First-principles data

Calculations on Sc$_{5}$CSe$_{4}$ [I4/m] with GAM yield a density of states N(E) averaged over approximately E$_{F}$ ± 0.4 eV of 0.487 states/eV per atom. With r²SCAN+SOC, we obtain for ordered Ba$_{0.25}$Ca$_{0.75}$Pd$_{2}$ [P3m1] a density of states N(E) averaged over approximately E$_{F}$ ± 0.4 eV of 0.355 states/eV per atom. Calculations on CaIrAu [Imma] with LDA yield a density of states N(E) averaged over approximately E$_{F}$ ± 0.4 eV of 0.662 states/eV per atom. Calculations on Mn replacing Cr in VCr$_{4}$Al [F$\bar{4}$3m] (1 of 16 replaced) with r2SCAN yield a density of states N(E) averaged over approximately E$_{F}$ ± 0.4 eV of 0.541 states/eV per atom. Calculations on Pd replacing Ag (next to 3 In and 6 Sr) in SrAgIn [P31m] (1 of 9 replaced) with HSE12s yield a density of states N(E) averaged over approximately E$_{F}$ ± 0.4 eV of 0.502 states/eV per atom. Calculations on In replacing Ge in Mn$_{3}$Ge [P6$_{3}$/mmc] (25% In doping) with optB86b-vdW yield a density of states N(E) averaged over approximately E$_{F}$ ± 0.4 eV of 1.294 states/eV per atom, a spin polarisation of the electronic states near the Fermi level of 40.42 %, a total magnetic moment per cell of 16.51 Bohr magnetons and a maximum atom-resolved spin moment of 1.430 Bohr magnetons. With r²SCAN+rVV10, we obtain for a neutral Ni vacancy (next to 5 Ni and 7 Pt) in Pt$_{7}$Ni$_{5}$ [P2/m] (24-atom simulation cell) a density of states N(E) averaged over approximately E$_{F}$ ± 0.4 eV of 0.997 states/eV per atom, a spin polarisation of the electronic states near the Fermi level of -42.96 %, a total magnetic moment per cell of 12.96 Bohr magnetons and a maximum atom-resolved spin moment of 1.078 Bohr magnetons. Calculations on a neutral In vacancy (site 2 of 4) in In$_{2}$Al$_{2}$N$_{3}$Sb [Pm] (32-atom simulation cell) with PBEsol (remark: doubtful) yield a density of states N(E) averaged over approximately E$_{F}$ ± 0.4 eV of 0.138 states/eV per atom. Calculations on Te substituting for Se (next to 2 Sc and 4 Y) in YScSe2 [P4/mmm] (1 in 16) with PBEsol yield a density of states N(E) averaged over approximately E$_{F}$ ± 0.4 eV of 0.594 states/eV per atom. Calculations on neutral antisite Ga on the Si sublattice in Sc$_{5}$Ga$_{2}$Si [Fmmm] (32-atom simulation cell) with HSE06 yield a density of states N(E) averaged over approximately E$_{F}$ ± 0.4 eV of 0.649 states/eV per atom. Calculations on neutral antisite Ge on the Fe sublattice in CaMnFeGe$_{2}$ [I$\bar{4}$m2] (25-atom simulation cell) with PBEsol yield a density of states N(E) averaged over approximately E$_{F}$ ± 0.4 eV of 0.613 states/eV per atom, a spin polarisation of the electronic states near the Fermi level of -17.25 %, a total magnetic moment per cell of 15.6 Bohr magnetons and a maximum atom-resolved spin moment of 2.333 Bohr magnetons. With TM, we obtain for In replacing Ge (3-fold site) in Ge$_{2}$SbSe$_{3}$ [P$\bar{1}$] (1 of 12 replaced) a density of states N(E) averaged over approximately E$_{F}$ ± 0.4 eV of 0.242 states/eV per atom. With r²SCAN+SOC, we obtain for Sc$_{2}$Ir$_{5}$B$_{4}$ [Fmmm] a density of states N(E) averaged over approximately E$_{F}$ ± 0.4 eV of 0.295 states/eV per atom. Calculations on Pb replacing Al (8-fold site) in RhCo$_{2}$NiAl$_{4}$ [R$\bar{3}$m] (3.57% Pb doping) with vdW-DF2 yield a density of states N(E) averaged over approximately E$_{F}$ ± 0.4 eV of 0.495 states/eV per atom, a spin polarisation of the electronic states near the Fermi level of 0.65 %, a total magnetic moment per cell of 9.855 Bohr magnetons and a maximum atom-resolved spin moment of 0.580 Bohr magnetons. With r²SCAN+rVV10+SOC, we obtain for Zr replacing Ti (next to 6 N) in Ti$_{5}$Al$_{2}$CN$_{2}$ [R$\bar{3}$m] (1 of 20 replaced) a density of states N(E) averaged over approximately E$_{F}$ ± 0.4 eV of 0.427 states/eV per atom. Calculations on La4PTe3 [C2/m] with PBEsol yield a density of states N(E) averaged over approximately E$_{F}$ ± 0.4 eV of 0.541 states/eV per atom. With MS-PBEl, we obtain for neutral antisite Ru on the In sublattice in RuIn$_{2}$ [P4/mmm] (24-atom simulation cell) a density of states N(E) averaged over approximately E$_{F}$ ± 0.4 eV of 0.605 states/eV per atom. With r²SCAN+rVV10, we obtain for PdCo3SiGe3 [Cm] a density of states N(E) averaged over approximately E$_{F}$ ± 0.4 eV of 0.521 states/eV per atom. With r²SCAN+D3(BJ), we obtain for a neutral Se vacancy (site 2 of 5) in ordered Zr$_{0.2}$Ti$_{0.8}$Se$_{2}$ [P$\bar{3}$m1] (45-atom simulation cell) a density of states N(E) averaged over approximately E$_{F}$ ± 0.4 eV of 0.395 states/eV per atom. With rVV10, we obtain for Ca substituting for Pt in PtTe [R-3m] (3.85% Ca) a density of states N(E) averaged over approximately E$_{F}$ ± 0.4 eV of 0.526 states/eV per atom. With r2SCAN, we obtain for SrCa2Zn8Ga [R-3m] a density of states N(E) averaged over approximately E$_{F}$ ± 0.4 eV of 0.382 states/eV per atom, a highest Γ-point phonon frequency of the simulation cell of 208.3 1/cm and an energy relative to the composition-weighted average of SrCa$_{2}$Zn$_{9}$ and SrCa$_{2}$Ga$_{9}$ in their R$\bar{3}$m forms of -16.80 meV per atom. Calculations on Pd replacing Ni in Ni$_{3}$Ga$_{7}$ [Im$\bar{3}$m] (1 of 12 replaced) with r²SCAN+rVV10 yield a density of states N(E) averaged over approximately E$_{F}$ ± 0.4 eV of 0.240 states/eV per atom. Calculations on Cd replacing Zn (site 2 of 3) in BaZn$_{5}$ [Cmcm] (1 of 20 replaced) with HSE06 yield a density of states N(E) averaged over approximately E$_{F}$ ± 0.4 eV of 0.346 states/eV per atom. With mBEEF, we obtain for Pd$_{5}$Se$_{2}$ [C2/c] a density of states N(E) averaged over approximately E$_{F}$ ± 0.4 eV of 0.596 states/eV per atom.